Simulation summary

Crystal & Space group & Method & Remark & Energy of mixing from Ca2Pb4Te3Se3 and Ca2Pb4Se3S3 in the Pmmm structure [meV/atom] \\
\hline
ordered CaPb2Te0.5Se1.5S & Pmm2 & r2SCAN-L & doubtful: it includes the strain energy of another functional's geometry & 1.306 \\